Compound; Case; Method; Remark; Molecular adsorption energy (negative if bound) [eV]
amorphous SiO2 with 4.1×10¹⁴ OH/cm²; acetylacetone (enol) adsorbed, 1.45 nm² cell; r2SCAN+rVV10; "not checked against measurements; one patch of a glass that a learned potential made; the slab has a lower form"; -1.15
amorphous Si3N4 surface with 4.3 NH2 nm⁻² and 4.3 NH nm⁻²; "Mo(CO)6 adsorbed on a full inhibitor layer of hexafluoroacetylacetone (enol) (bound by Hhfac + NH2* → C5HO2F6* + NH3; 1.7 per nm²), 1.16 nm² cell"; r2SCAN+rVV10; "not checked against measurements; one patch of a glass that a learned potential made; the slab has a lower form"; -0.53
bare Ru(0001) surface; "(2,4-dimethylpentadienyl)(ethylcyclopentadienyl)ruthenium adsorbed on a full inhibitor layer of butylphosphonic acid (bound by BuPO3H2 → PC4H10O3* + ½ H2; 5.7 per nm²), 1.57 nm² cell"; rev-vdW-DF2//r2SCAN+rVV10; "not checked against measurements; the reference layer relaxed to a lower form"; -0.54
bare W(110) surface; "bis(ethylcyclopentadienyl)ruthenium adsorbed on a full inhibitor layer of trimethoxy(propyl)silane (bound by Si(nPr)(OMe)3 → SiC5H13O2* + CH2O* + ½ H2; 2.0 per nm²), 1.48 nm² cell"; rev-vdW-DF2//r2SCAN+rVV10; not checked against measurements; -0.92
amorphous Al2O3 with 7.2×10¹⁴ OH/cm²; "MoO2Cl2 adsorbed on a full inhibitor layer of methanesulfonic acid (bound by MeSO3H + OH* → CH3SO3* + H2O; 3.6 per nm²), 1.11 nm² cell"; HSE06-D3(BJ)//r2SCAN+rVV10; "not checked against measurements; one patch of a glass that a learned potential made; the slab has a lower form"; -1.04
amorphous HfO2 with 6.7×10¹⁴ OH/cm²; "(cyclopentadienyl)tris(dimethylamido)hafnium adsorbed on a full inhibitor layer of methanethiol (bound by MeSH + OH* → CH3S* + H2O; 3.3 per nm²), 1.19 nm² cell"; optB88-vdW//r2SCAN+rVV10; "not checked against measurements; one patch of a glass that a learned potential made"; -1.26
clean (100) surface of TiN; pyridine adsorbed, 1.16 nm² cell; RPBE//r2SCAN+rVV10; not checked against measurements; 0.49